{"compound": "monoclinic hafnium oxide", "space_group": "P2_1/c", "system": "Sn(i) diffusion, path: the lowest for long-range travel along one line, charge 0", "method": "r2SCAN meta-GGA", "remark": "not checked against measurements", "lowest eigenvalue of the saddle-point elastic dipole tensor relative to the orientation-averaged ground state (positive for lattice expansion) [eV]": 3.7, "ΔP2 (ΔP1 ≤ ΔP2 ≤ ΔP3), principal values of the saddle-point elastic dipole minus the orientation-averaged ground-state dipole, positive = expansive [eV]": 12.3, "maximum eigenvalue of the elastic dipole difference P_saddle − ⟨Pgs⟩, with ⟨ ⟩ the average over orientations (positive = expansive) [eV]": 20.0}
{"compound": "alpha-Al2O3", "space_group": "R-3c", "system": "Be migration by the interstitial mechanism, path: the lowest for long-range travel, charge +2", "method": "DFT (PBEsol)", "remark": "not checked against measurements", "lowest eigenvalue of the saddle-point elastic dipole tensor relative to the orientation-averaged ground state (positive for lattice expansion) [eV]": -5.7, "ΔP2 (ΔP1 ≤ ΔP2 ≤ ΔP3), principal values of the saddle-point elastic dipole minus the orientation-averaged ground-state dipole, positive = expansive [eV]": 7.6, "maximum eigenvalue of the elastic dipole difference P_saddle − ⟨Pgs⟩, with ⟨ ⟩ the average over orientations (positive = expansive) [eV]": 18.4}
{"compound": "4H-silicon carbide", "space_group": "P6_3mc", "system": "Be(i) diffusion, path: the lowest for long-range travel within one plane, charge +2", "method": "r2SCAN meta-GGA", "remark": "not checked against measurements", "lowest eigenvalue of the saddle-point elastic dipole tensor relative to the orientation-averaged ground state (positive for lattice expansion) [eV]": -0.3, "ΔP2 (ΔP1 ≤ ΔP2 ≤ ΔP3), principal values of the saddle-point elastic dipole minus the orientation-averaged ground-state dipole, positive = expansive [eV]": 2.5, "maximum eigenvalue of the elastic dipole difference P_saddle − ⟨Pgs⟩, with ⟨ ⟩ the average over orientations (positive = expansive) [eV]": 8.9}
{"compound": "wurtzite aluminum nitride", "space_group": "P6_3mc", "system": "diffusion of Al-site Sn via Al vacancies, path: the lowest for long-range travel within one plane, charge -2", "method": "HSE06 hybrid DFT", "remark": "a rival form or path lies close; not checked against measurements", "lowest eigenvalue of the saddle-point elastic dipole tensor relative to the orientation-averaged ground state (positive for lattice expansion) [eV]": -10.9, "ΔP2 (ΔP1 ≤ ΔP2 ≤ ΔP3), principal values of the saddle-point elastic dipole minus the orientation-averaged ground-state dipole, positive = expansive [eV]": 1.9, "maximum eigenvalue of the elastic dipole difference P_saddle − ⟨Pgs⟩, with ⟨ ⟩ the average over orientations (positive = expansive) [eV]": 9.2}